{"formula": "TiHfCN", "sg": "I-4m2", "xc": "DFT-PBEsol", "bulk elastic modulus [GPa]": 268}
{"formula": "Ba2ScAsS6", "sg": "Fm-3m", "xc": "SevenNet-0 (machine-learned potential)", "bulk elastic modulus [GPa]": 60}
{"formula": "ScPt2Ga", "sg": "P4/mmm", "xc": "DFT-PBEsol", "bulk elastic modulus [GPa]": 170}
{"formula": "VMoSi4", "sg": "C2/m", "xc": "DFT-PBEsol", "bulk elastic modulus [GPa]": 202}
{"formula": "Sr2AlNbO6", "sg": "P4/mmm", "xc": "DFT-PBEsol", "bulk elastic modulus [GPa]": 177}
{"formula": "YTiC", "sg": "P4/nmm", "xc": "DFT-HSE06", "bulk elastic modulus [GPa]": 115}
{"formula": "TaAu5", "sg": "C2/m", "xc": "DFT-PBEsol", "bulk elastic modulus [GPa]": 181}
{"formula": "CuInPbTe3Se", "sg": "P1", "xc": "PET-OMAD-S (machine-learned potential)", "bulk elastic modulus [GPa]": 29}
{"formula": "Hg3Zn4Se7", "sg": "R3", "xc": "DFT-PBEsol", "bulk elastic modulus [GPa]": 58}
{"formula": "Ti3NiRh2", "sg": "P4/mmm", "xc": "PET-OMat-S (machine-learned potential)", "bulk elastic modulus [GPa]": 174}
{"formula": "AgCu2I4", "sg": "P-42m", "xc": "PET-MAD-S 1.6 (machine-learned potential)", "bulk elastic modulus [GPa]": 22}
{"formula": "Ti6Ga2BC", "sg": "Fm-3m", "xc": "DFT-PBEsol", "bulk elastic modulus [GPa]": 152}
{"formula": "Zn2Hg4Se3S3", "sg": "P1", "xc": "DFT-PBEsol", "bulk elastic modulus [GPa]": 60}
{"formula": "Nb5VAl2", "sg": "I4/mmm", "xc": "HSE03", "bulk elastic modulus [GPa]": 165}
{"formula": "Bi2AsS", "sg": "R-3m", "xc": "PET-MAD-S 1.6 (machine-learned potential)", "remark": "doubtful: it relaxed to a cell whose proportions differ from the given one's by over 8%", "bulk elastic modulus [GPa]": 64}
{"formula": "CuRhPt4Al6", "sg": "I4/mmm", "xc": "PET-OMat-S (machine-learned potential)", "bulk elastic modulus [GPa]": 136}
{"formula": "LaSc2Ga2N5", "sg": "R-3m", "xc": "DFT-PBEsol", "bulk elastic modulus [GPa]": 186}
{"formula": "Ti4TaW3Al2", "sg": "P4mm", "xc": "DFT-PBEsol", "bulk elastic modulus [GPa]": 167}
{"formula": "Cd4BeSe2Te3", "sg": "Imm2", "xc": "PET-OMat-S (machine-learned potential)", "bulk elastic modulus [GPa]": 42}
{"formula": "Ta5Mo", "sg": "P-3m1", "xc": "SevenNet-0 (machine-learned potential)", "bulk elastic modulus [GPa]": 204}
{"formula": "ordered Ti3ZnAl1.5In0.5", "sg": "I4mm", "xc": "DFT-PBEsol", "bulk elastic modulus [GPa]": 119}
{"formula": "K2LiIrBr6", "sg": "P-3m1", "xc": "PET-OMat-S (machine-learned potential)", "bulk elastic modulus [GPa]": 11}
{"formula": "YHfIr2Al", "sg": "I-4m2", "xc": "DFT-PBEsol", "bulk elastic modulus [GPa]": 150}
{"formula": "MgYNi2Ga2", "sg": "P-3m1", "xc": "DFT-PBEsol", "bulk elastic modulus [GPa]": 101}
{"formula": "Sc2Ru3Pt", "sg": "R-3m", "xc": "SevenNet-l3i5 (machine-learned potential)", "bulk elastic modulus [GPa]": 186}
{"formula": "ordered In0.4Ga0.6N", "sg": "Imm2", "xc": "PET-OMat-S (machine-learned potential)", "bulk elastic modulus [GPa]": 142}
{"formula": "Ba2ScTaO6", "sg": "P4/mmm", "xc": "SevenNet-0 (machine-learned potential)", "bulk elastic modulus [GPa]": 141}
{"formula": "MgAl2Te4", "sg": "R-3m", "xc": "PET-MAD-S 1.6+D3(BJ) (machine-learned potential)", "bulk elastic modulus [GPa]": 30}
{"formula": "Ba2CaWO6", "sg": "I4/m", "xc": "DFT-r2SCAN", "bulk elastic modulus [GPa]": 124}
{"formula": "V2Al3", "sg": "C2/m", "xc": "DFT-PBEsol", "bulk elastic modulus [GPa]": 136}
{"formula": "In3GaNSb3", "sg": "R3m", "xc": "DFT-PBEsol", "bulk elastic modulus [GPa]": 50}
{"formula": "TiV2Mo", "sg": "Fm-3m", "xc": "DFT-r2SCAN", "bulk elastic modulus [GPa]": 187}